Calculated properties

crystal	symmetry	method	reflectance at 450 nm [%]	reflectance at 550 nm [%]	reflectance at 633 nm [%]	reflectance at 650 nm [%]
Ta4CoB	P4/mcc	DFT (r2SCAN)	53	55	60	60
trigonal Ta3 V8 W1	P3m1, No. 156	DFT (r2SCAN)	63	63	61	61
cubic C1 Mg2 Sc6	Fm$\bar{3}$m, No. 225	DFT (r2SCAN)	42	45	49	51
orthorhombic As3 Mg1 Ni5	Cmcm, No. 63	DFT (r2SCAN)	45	52	59	59
MgPt2Al5	Immm	DFT (r2SCAN)	57	61	63	64
hexagonal La1 Zn4 Zr1	P6/mmm, No. 191	DFT (r2SCAN)	50	52	50	50
tetragonal Ir2 Rh1 Ta1	P4/mmm, No. 123	DFT (r2SCAN)	60	60	55	54
tetragonal N1 Pd1 Sr1	P4$_2$/mmc, No. 131	DFT (r2SCAN)	23	22	33	35
rhombohedral Ag2 Ba1 Ca2 Sn2	R$\bar{3}$m, No. 166	DFT (r2SCAN)	48	49	49	49
MgPd14In	P4/mmm	DFT (r2SCAN)	61	66	69	69
orthorhombic Hf3 N1 Pd2	Cmmm, No. 65	DFT (r2SCAN)	49	52	55	54
La4NiGa	C2/c	DFT (r2SCAN)	57	63	63	63
tetragonal Au1 Ba1 Ge2 In1	I4mm, No. 107	DFT (r2SCAN)	47	56	59	60
YCuAs2	I4/mmm	DFT (r2SCAN)	44	44	49	50
monoclinic Nb1 Ru1 Ta3	C2/m, No. 12	DFT (r2SCAN)	57	61	63	63
orthorhombic Bi2 Pd3 Sb1	Cmcm, No. 63	DFT (r2SCAN)	59	68	76	76
tetragonal Mg1 Sn1 Y1	I4/mmm, No. 139	DFT (r2SCAN)	43	47	44	43
La4ZrP5	I4	r2SCAN+rVV10	37	36	37	37
cubic B12 Sr1 Y1	Fm$\bar{3}$m, No. 225	DFT (r2SCAN)	27	20	13	11
orthorhombic B2 Nb1 Ni1	Pnma, No. 62	DFT (r2SCAN)	45	53	55	56
Y2ScNiCu2Al3	Amm2	DFT (r2SCAN)	51	53	54	53
Sr2AuSi3	Fmmm	DFT (r2SCAN)	45	42	39	39
tetragonal ordered Ba$_{0.75}$Sr$_{0.25}$B$_6$	P4/mmm, No. 123	DFT (r2SCAN)	31	32	32	31
TaNb4Ga3	I4/mcm	DFT (r2SCAN)	54	53	53	53
tetragonal La3 Mg4 Y1	P4/mmm, No. 123	DFT (r2SCAN)	58	56	64	64
tetragonal Ge1 In1 Pd6	P4/mmm, No. 123	DFT (r2SCAN)	63	67	68	67
Hf6ZnAs2	P-62m	DFT (r2SCAN)	48	53	57	57
Nb5W4Mo	P4/mmm	DFT (r2SCAN)	54	53	58	60
La8Co2Ru	C2/m	DFT (r2SCAN)	57	59	61	62
monoclinic Ga3 Mg1 Zn1	P2$_1$/m, No. 11	DFT (r2SCAN)	82	82	82	82
orthorhombic Sc3 Zn1	Immm, No. 71	DFT (r2SCAN)	48	51	50	52
Ba3GaAlSi2	Imm2	DFT (r2SCAN)	44	40	40	41